DFT results

Ta$_{7}$W (#65), +2% uniaxial strain along [100]
functional: PBEsol
volume: 17.5 Å³/atom